DFT-PBEsol predicts that Pca2₁ HfO₂ with 6.25% Sc on cation sites and 3.12% F on anion sites (zero stress, single Hf₃₀Sc₂O₆₂F₂ SQS, homogeneous polarization switching via the tetragonal phase) (remark: the same calculation in r2SCAN+rVV10 missed its lab check; real films switch at far lower fields) has an intrinsic coercive field from the path's steepest slope (forward) of 19.0 MV/cm and an intrinsic coercive field from the path's steepest slope (backward) of 17.0 MV/cm. r2SCAN + T-matrix and Boltzmann transport gives W on Si's site in 4H-SiC (space group P63mc) (4H polytype, quasi-cubic (k) Si site, charge +2, no free-carrier scattering, averaged over directions) (remark: this method missed its lab check on dopants that give free carriers; the defect's scattering is probably a little low) a threshold defect concentration (lowering the lattice thermal conductivity at 300 K by 10%) of 8.2e+17 cm⁻³ and a threshold defect concentration (lowering the lattice thermal conductivity at 300 K by 50%) of 2.6e+19 cm⁻³. LAK on r2SCAN geometries gives a Zn atom (neighbours O at 1.94, 1.95, 1.98 and 2.00 Å; nearest metal Zn at 2.70 Å; 4.2 Å from the defect) at an O vacancy (charge +1; the missing O was bonded to 2 Ga and 1 Zn; nearest metals Ga at 1.4 Å, Ga at 1.7 Å, Zn at 2.6 Å, Zn at 3.1 Å and Zn at 3.2 Å) in amorphous Ga-Zn-O with Ga:Zn = 1:5 (remark: not checked against measurements; a learned potential made the glass; the structure isn't a minimum in HSE06; the isotropic part lacks core polarization; this form is never the stable one in HSE06) an isotropic ⁶⁷Zn hyperfine coupling of 6.8 MHz, a principal ⁶⁷Zn hyperfine value (smallest in size) of 4.9 MHz, a principal ⁶⁷Zn hyperfine value (middle in size) of 5.6 MHz and a principal ⁶⁷Zn hyperfine value (largest in size) of 10.0 MHz. DFT-HSE06 predicts that Hf on Si's site next to a vacancy of O in α-quartz SiO2 (space group P3221) (charge -1, spin 1/2, about C1 symmetry, nucleus: O with 2 Si at 1.60 to 1.62 Å, 3.58 Å from the atom with the most spin) (remark: a lower, rearranged state exists) has a net p spin on the atom (in its PAW sphere) of 0.004 electrons. rev-vdW-DF2 gives the band of the Si-H stretch of SiH bonded to three Si (2 modes per cell) at the reacting site before the step Si-H* + MoO2Cl2 → Si-MoO2Cl* + HCl on hydrogen-terminated silicon (100)-(2×1) with one hydrogen atom at each end of every dimer (cell area 1.2 nm²) a mean length of the stretching bonds of 1.505 Å. r2SCAN + T-matrix and Boltzmann transport gives a lithium interstitial in zinc-blende InAs (+1 charge state, excluding phonon scattering by free carriers) (remark: this method missed its lab check on dopants that give free carriers; the defect's scattering is probably a little low; the host's gap nearly or wholly closes in this functional) a lattice thermal conductivity at 300 K (1e17 defects/cm³) of 24.2 W/(m K), a lattice thermal conductivity at 300 K (1e18 defects/cm³) of 24.1 W/(m K), a lattice thermal conductivity at 300 K (1e19 defects/cm³) of 23.5 W/(m K), a lattice thermal conductivity at 300 K (1e20 defects/cm³) of 19.8 W/(m K) and a lattice thermal conductivity at 300 K (1e21 defects/cm³) of 12.0 W/(m K). r2SCAN ΔSCF on r2SCAN+rVV10 geometries predicts that a C atom (bonded to O and Ru, and to 2 Mo of the surface) of intact adsorbed RuCpEt(CO)2 on Mo(110)-(2×1) with 0.5 ML of O in threefold hollow sites (coverage 0.89 × 10¹⁴ cm⁻²) (remark: its lab check passed, but had no case like this) has a core-level C 1s binding energy (from the Fermi level, calibrated to one measured line) of 285.42 eV. r2SCAN-D4//ωB97X-D3(BJ) predicts that the gas-phase dissociative electron attachment e⁻ + AsH(NHMe)2 → As(NHMe)2⁻ + H (remark: not checked against measurements) has a thermochemical threshold energy at 0 K of 2.11 eV. r2SCAN+rVV10 gives polar orthorhombic (Pca21) Hf0.5Zr0.5O2 with Ca on 6.25% of the cation sites and compensating vacancies on 3.12% of the O sites ((111) film at 0% biaxial strain, one quasi-random Hf15Zr15Ca2O62 cell, single domain, axis 1 the long one and 3 along the polarization as counted from fluorite) (remark: not checked against measurements) an elastic constant C11 of 359 GPa, an elastic constant C22 of 372 GPa, an elastic constant C33 of 377 GPa, an elastic constant C23 of 127 GPa, an elastic constant C13 of 118 GPa and an elastic constant C12 of 147 GPa. DFT-HSE06 predicts that a vacancy of O next to a vacancy of Si in HfSiO4 (space group I41/amd) (in its lowest form at each charge) (remark: not checked against measurements) has a relaxation volume (charge -3, Fermi level at the valence band top) of 8.7 Å³ and a relaxation volume (charge -3, Fermi level at the conduction band bottom) of -3.2 Å³. r2SCAN-D4//ωB97X-D3(BJ) gives the electron-attachment-induced cleavage of vapor-phase GeF₃(OH) into neutral GeF₂(OH) and the atomic fluorine anion (remark: not checked against measurements) a thermochemical threshold energy at 0 K of 1.93 eV. scalar-relativistic MP2 gives the Mg–Hf pair (neutral atoms, isolated) (lowest state found, impact parameter b = 0, vs. Ecm) (remark: not checked against measurements) a distance of closest approach (at 300 eV) of 0.753 Å, a distance of closest approach (at 1000 eV) of 0.535 Å and a distance of closest approach (at 3000 eV) of 0.3691 Å. optB86b-vdW on r2SCAN geometries gives Al migration by the vacancy mechanism in TiTaN2 (space group I41/amd) (an ordered alloy, on N's site, paired with a vacancy of N) (remark: not checked against measurements; activation energies built on it missed their lab check) a migration barrier (along [010]) of 1.84 eV, a upper bound on the migration barrier (in all three dimensions) of 1.84 eV and a top of the highest hop in which the guest moves (above the lowest guest-vacancy pair) of 1.02 eV. r2SCAN+rVV10 on rescaled r2SCAN geometries predicts that interstitial hydrogen diffusion in cubic ZrC (space group Fm3̄m) (remark: not checked against measurements) has a migration barrier for diffusion in three dimensions (without zero-point energy) of 0.72 eV and a migration barrier for diffusion in three dimensions (with zero-point energy from r2SCAN) of 0.56 eV. ωB97X-D3(BJ) predicts that the pre-reactive complex for HfCl₄ + Si(OH)(CH₃)(OSiH₃)₂ → Hf(OSi(CH₃)(OSiH₃)₂)Cl₃ + HCl (gas phase) (singlet; second reactant: a molecular model of a silanol beside a methyl; surface modeled: a low-k organosilicate) has an entropy at 298 K and 1 bar relative to the separated reactants of -205.6 J/(mol K), a Hf-O distance (additional bond between the two reactants) of 2.33 Å, a Hf-O Mayer bond order (additional bond between the two reactants) of 0.27 and a total Hirshfeld charge on the first reactant's atoms of -0.29 e. DFT-HSE06 predicts that rhodium incorporated on the indium sublattice in cubic In₂O₃ (ground-state configuration in each charge state) (remark: the supercell may bias an open shell's anisotropy; not checked against measurements) has a change in formation energy at a hydrostatic volume change of -1.5% (charge +1, Fermi level at the valence band top) of -109 meV, a change in formation energy at a hydrostatic volume change of +1.5% (charge +1, Fermi level at the valence band top) of 104 meV, a change in formation energy at -2% biaxial strain in the (001) plane in the most favourable orientation (charge +1, Fermi level at the valence band top) of -140 meV, a change in formation energy at +2% biaxial strain in the (001) plane in the most favourable orientation (charge +1, Fermi level at the valence band top) of 157 meV, a change in formation energy at -1% strain under uniaxial stress along [110] in the most favourable orientation (charge +1, Fermi level at the valence band top) of -34 meV and a change in formation energy at +1% strain under uniaxial stress along [110] in the most favourable orientation (charge +1, Fermi level at the valence band top) of 17 meV. DFT-PBEsol predicts that zinc replacing niobium at the pure edge (1/2)⟨111⟩ dislocation in cubic Nb (space group Im3̄m) (b = 1/2⟨111⟩, ξ ∥ ⟨112⟩, (110) glide plane, defect repeated periodically every 8.0 Å along the line) has a distance from Zn to its nearest atom (in the bulk) of 2.83 Å and a Löwdin charge of Zn (in the bulk) of 1.07 e. ωB97X-D3(BJ) predicts that the gas-phase oxidative addition Ru(CO)3 + H2 → RuH2(CO)3 has a Hirshfeld charge on the Ru in the first reactant of 0.20 e, a H-H distance (reacting bond in the second reactant) of 0.76 Å and a H-H Mayer bond order (reacting bond in the second reactant) of 1.00. DFT-r2SCAN predicts that the (112̄0) surface plane of rhombohedral GeTe (space group R3m) (polar rhombohedral structure, 16.8 Å slab, relaxed in the 1×1 cell, cut between atomic planes 2.09 Å apart, with Ge and Te outermost on both sides, for the outermost Te atom) has an outward displacement from the bulk site of -0.01 Å, a lateral displacement from the bulk site of 0.11 Å, a Bader charge of -0.43 e and a shortest Te-Ge distance of 2.652 Å. rev-vdW-DF2 with HSE06 band edges gives zirconium incorporated on the zinc sublattice in rhombohedral GaInZnO₄ (space group R3m) (Δμi = 0 for all elements, relative to the elemental phases) (remark: not checked against measurements) a formation energy with Fermi level in mid gap of -6.26 eV and a most stable charge with Fermi level in mid gap of 2 e. transition-state theory on r2SCAN+rVV10 gives the reaction O-H* + Ru(C6H6)(chd) → O-Ru(chd)(C6H6·H)* (Ru(C6H6)(chd) = (benzene)(1,3-cyclohexadiene)ruthenium) on amorphous TiO₂ film surface with an areal OH density of 4.1/nm² (1.46 nm² surface unit cell, gas-phase pressure of 10 Pa) (remark: this method missed its lab check on sticking probabilities; a lower path may exist; one patch of a glass that a learned potential made; the product can fall back, so it assumes a further step that takes 1 s; with estimated vibrations) a log10 of the net rate per site in s⁻¹, ignoring competing reactions (150 °C) of -6.0, a log10 of the net rate per site in s⁻¹, ignoring competing reactions (250 °C) of -7.6, a log10 of the net rate per site in s⁻¹, ignoring competing reactions (350 °C) of -8.9 and a log10 of the net rate per site in s⁻¹, ignoring competing reactions (450 °C) of -9.8. RPBE on r2SCAN+rVV10 geometries gives a shorted SrVO₃(001)/KNbO₃(001)/SrVO₃(001) MFM stack (tetragonal P4mm ferroelectric, SrO electrode termination) (tFE = 17 cation layers, NbO₂-terminated, cubic perovskite SrVO₃ strained to the FE lattice, sharp interfaces, single domain) (remark: not checked against measurements; sensitive to the k-mesh; carriers spilled into the film in r2SCAN+rVV10, so barriers and fields reflect a pinned band edge, not the interface) an out-of-plane electric field in the film (negative if it opposes the polarization) of -0.4 MV/cm. transition-state theory on HSE06-D3(BJ)//r2SCAN+rVV10 gives bis(ethylcyclopentadienyl)ruthenium adsorbed on a full inhibitor layer of acetic acid (bound by AcOH + OH* → C2H3O2* + H2O; 4.5 per nm²), less one molecule per cell, on hydroxylated monoclinic ZrO₂(1̄11) facet bearing 4.5 bridging OH groups per square nanometer (1.33 nm² surface unit cell, gas-phase pressure of 10 Pa) (remark: not checked against measurements; with estimated vibrations) a log10 of the equilibrium fractional coverage by the intact molecule, ignoring reactions (250 °C) of -3.2. DFT (LDA) gives a 5-layer stack of GaSe in AbbA BccB AbbA BccB AbbA stacking (site letters run upward through the stack, cations lowercase and anions uppercase) (remark: not checked against measurements) a computed band gap of 1.10 eV.